Formula	Case	Theory	Remark	Result
amorphous SiC:H with a hydrogen content of 42 at.% (simulation cell Si40C44H60)	reaction Si-Si + CH3OH → Si-OCH3 + H-Si of one molecule with one Si-Si bond, at one 2.4 Å bond picked for a low transition state and for a low product, with the attacked Si bonded to 3 C and 1 Si, and the leaving Si to 3 C and 1 Si at angles of 96°, 101° and 118° to the bond, with the molecule beside it, before it reacts	r2SCAN+rVV10	the glass is a bond-switching model	Si(attacked)–Si(leaving) distance 2.41 Å; separation between the Si under attack and the incoming molecule's O 5.15 Å; distance between the attacking molecule's oxygen and the transferring hydrogen 0.97 Å; internuclear distance r from the migrating H to the leaving-group Si 5.41 Å
hydrogenated amorphous silicon, with 10% H (modelled as H12Si108)	reaction Si-Si + HCl → Si-Cl + H-Si of one molecule with one Si-Si bond, at one 2.29 Å bond picked as typical, with the attacked Si bonded to 1 H and 3 Si, and the leaving Si to 4 Si at angles of 103°, 113° and 123° to the bond, with the molecule beside it, before it reacts	r2SCAN+rVV10	a learned potential made the glass	Si(attacked)–Si(leaving) distance 2.30 Å; separation between the Si under attack and the incoming molecule's Cl 2.90 Å; distance between the attacking molecule's chlorine and the transferring hydrogen 1.31 Å; internuclear distance r from the migrating H to the leaving-group Si 2.53 Å
amorphous Si44O66 cell representing SiOₓ at x = 1.5	reaction Si-Si + H2 → Si-H + H-Si of one molecule with one Si-Si bond, at one 2.36 Å bond picked for a low transition state, with the attacked Si bonded to 2 O and 2 Si, and the leaving Si to 2 O and 2 Si at angles of 97°, 115° and 117° to the bond, with the molecule beside it, before it reacts	r2SCAN+rVV10	the glass is a bond-switching model	Si(attacked)–Si(leaving) distance 2.37 Å; Si(attacked)–H(attacking, from the molecule) distance 2.63 Å; d(H_attacking–H_transferred) 0.75 Å; internuclear distance r from the migrating H to the leaving-group Si 2.88 Å